With r2SCAN+rVV10, we obtain for tetragonal CdIn2GeAs4 (I-4) a shear modulus of 29 GPa and a modulus of elasticity in tension of 75 GPa.
With r2SCAN+U, we obtain for orthorhombic AgNiF3 (Pnma) a shear modulus of 26 GPa and a modulus of elasticity in tension of 73 GPa.
Calculations on triclinic Pd2SnS12 (P-1) with r2SCAN+rVV10 yield a shear modulus of 14 GPa and a modulus of elasticity in tension of 36 GPa.
Calculations on CuFeScO4 (P2/m) with r2SCAN+U yield a shear modulus of 60 GPa and a modulus of elasticity in tension of 162 GPa.